1. NiVAs2 (Pmn21): MACE-MPA-0 (machine-learned potential) E_form -0.4 eV atom⁻¹
2. InSbSTe2 (Pm): GGA-PBEsol mean In-site bond distance (CN = 6) 2.913 angstrom